diffusion of the Co vacancy along the coincidence interface of Si-terminated CoSi2(111) with Ru(0001) (7:13 coincidence cell, rotation angle 5.2°, Ru strained by 2% and 2%) was studied in RPBE (remark: the same calculation in r2SCAN missed its lab check; an idealized interface), where its activation energy for migration along [-101] equals 1.98 eV, its activation energy for migration along [1-21] equals 1.98 eV, its lowest activation energy for migration along the boundary minus that in the bulk equals -0.33 eV and its migration barrier in the easiest direction minus the bulk's, plus the segregation energy equals -0.81 eV.
An interstitial Ag atom (Ag_i) in bixbyite yttrium oxide was studied in HSE06 hybrid DFT (remark: a lower state may be missing; the carriers may be the host's own; this method missed its lab check on levels), where its emission FWHM at room temperature for electron capture in charge state +2 equals 0.70 eV.
YCu2Si2 (I4/mmm) was studied in r²SCAN + Boltzmann transport (remark: this method missed its lab check), where its λa at 295 K, electron mean free path from (ρλ)_a/ρph,a equals 17.2 nm, its c-axis electron mean free path at 295 K, ρλ/ρph equals 14.6 nm, its current-weighted average electronic mean free path in the a direction at 295 K equals 18.2 nm and its λe along c (current-weighted, T = 295 K) equals 15.3 nm.
Within r²SCAN ΔSCF on r²SCAN+rVV10 geometries, a C atom (bonded to O and Cr, and to 2 Ru and Al of the surface; one of 4 alike) of intact adsorbed Cr(CO)6 on clean (110) surface of RuAl (θ = 1.00 nm⁻²) (remark: not checked against measurements; at best metastable, as a reacted form is lower) is found to have a C 1s BE shift (adsorbate-free surface WF added, ref. C bound to O and Cr in Cr(CO)6 gas) of -3.58 eV, an initial-state part of the C 1s shift (relative to C bonded to O and Cr in gaseous Cr(CO)6, after adding the adsorbate-free surface's work function) of -0.33 eV and a final-state (screening) part of the C 1s shift (relative to C bonded to O and Cr in gaseous Cr(CO)6, after adding the adsorbate-free surface's work function) of -3.25 eV.
One Ne atom in a-SiBCN (8 at.% H, Si28B24N54C8H10 supercell) (in the ring of 7 Si, 2 B and 9 N atoms forming one cell's bottleneck, centered 1.73 Å from the closest atom of the undeformed glass, with a closest contact of 1.84 Å between Ne and H) was studied in PBE0-D3(BJ) on r²SCAN+rVV10 geometries (remark: not checked against measurements; the glass is a bond-switching model; the top is approximate, as no saddle converged), where its permeation barrier (highest point on the lowest-barrier path through the glass, relative to the free gas) equals 0.20 eV and its migration energy Em (deepest site to the peak of the lowest-barrier path across the glass) equals 0.30 eV.
A recoiling N atom in Si3N4 (β-Si3N4 structure, off the threefold axes, bonded to 3 Si, 182-atom cell at 0 K, kicked about 3° off the line of one of its bonds, towards that neighbour, 3° from pointing at a bonded neighbour, 90° from the c axis, on a line that passes 0.1 Å from the Si atom 1.7 Å ahead, one trajectory after a recoil of 46.9 eV) was studied in r²SCAN molecular dynamics, where its number of nitrogen vacancies remaining equals 1, its number of silicon vacancies remaining equals 0.00, its number of surviving interstitials, off-site atoms and antisites equals 2, its number of replacement atoms (excluding antisites) equals 0.00 and its final displacement of the primary knock-on atom equals 0.0 Å.
Within HSE06 (relaxed in HSE06), interstitial Cl in non-crystalline In-Zn oxide of metal ratio In:Zn = 1:2 (at a site where it rests at charge -1 as a chloride ion, with Cl bonded to Zn at 2.26 Å, Zn at 2.63 Å, Zn at 2.83 Å, In at 2.87 Å, Fermi level at the conduction band minimum, against ½Cl2) (remark: a learned potential made the glass; not checked against measurements; one site in one model) is found to have an E_f (q = -1) of -0.41 eV.
gaseous As2H4 (name: diarsane) was studied in B2GP-PLYP-D3(BJ)//ωB97X-D3(BJ) (remark: not checked against measurements), where its adiabatic electron affinity equals 0.03 eV and its VDE (anion) equals 0.73 eV.
Within HSE06 on r²SCAN geometries, a Zn atom (bonded to 4 O at 1.89 to 2.12 Å) in amorphous oxide of In and Zn in the atomic ratio 2:1 (non-defective cell, melt-quench realization 2) (remark: such values missed their lab check; a learned potential made the glass) is found to have a ⁶⁷Zn quadrupole coupling constant (C_Q) of -21.9 MHz.
the Ne + Pb system (two neutral atoms in free space) (zero of energy at infinitely separated atoms, lowest electronic state obtained) was studied in scalar-relativistic CCSD(T) (remark: not checked against measurements), where its interatomic potential at 0.8 Å equals 261.8 eV.
Within optB88-vdW//rev-vdW-DF2, MoOCl4(a) → MoOCl3(a) + Cl(a) on the Mo(110) surface with a preadsorbed oxygen density of 10.7 atoms/nm² (1.12 nm² surface supercell) (remark: the same calculation in rev-vdW-DF2 missed its lab check on clean surfaces' barriers; the layer rearranges into a higher form than its reference, and a lower one may exist; a pose with a barely broken bond is lower; an adsorbed state may be short-lived; it may split as it lands; the layer has a lower arrangement that the search missed; the barrier may be far too high, as the path may not begin at the reactant's lowest pose; a lower path, on which other bonds change too, may exist) is found to have an energy barrier for the surface reaction from the adsorbed initial state of 0.51 eV.
an N vacancy near the interface of SiO2 on Si3N4 (0.7 Å inside amorphous Si3N4 from interface 1, site with 3 bonds to Si, EF set at EV of amorphous Si3N4, exchange with N2 molecules) was studied in HISS (remark: one site in one model; not checked against measurements), where its E_f (q = 0) equals 5.14 eV and its E_f (q = -1) equals 8.52 eV.